Computed values

Crystal; Symmetry; Theory; Optical reflectivity R at 450 nm [%]; Optical reflectivity R at 550 nm [%]; Optical reflectivity R at 633 nm [%]; Optical reflectivity R at 650 nm [%]
LaRhGeF; P4/nmm; r2SCAN meta-GGA; 42; 47; 49; 50
orthorhombic LaInGa; Imma, #74; r2SCAN meta-GGA; 48; 44; 45; 46